Pca2_1 HfO<sub>2</sub>:Sn with 3.12% Sn on the cation sublattice and 1.56% uncompensated O vacancies on the O sublattice, unstressed, one Hf<sub>31</sub>SnO<sub>63</sub> SQS, uniform polarization inversion, polar → tetragonal → reversed polar
functional: LDA
remark: the same calculation in r2SCAN+rVV10 missed its lab check; real films switch at far lower fields
forward-switching intrinsic E<sub>c</sub>, from the steepest gradient of the energy–polarization path: 15.4 MV/cm
intrinsic E<sub>c</sub> from the steepest slope of the path (backward): 12.2 MV/cm